{"formula": "Zn substituting for Cu at the (101)[010] symmetric tilt grain boundary in θ-CuAl2", "case": "1.08 solute atoms per nm²", "xc": "RPBE", "remark": "not checked against measurements; a lower structure of the clean boundary exists; the solute's site lies off the boundary plane", "segregation energy relative to the equivalent site in bulk CuAl2 (negative if bound), most stable site [eV]": -0.02}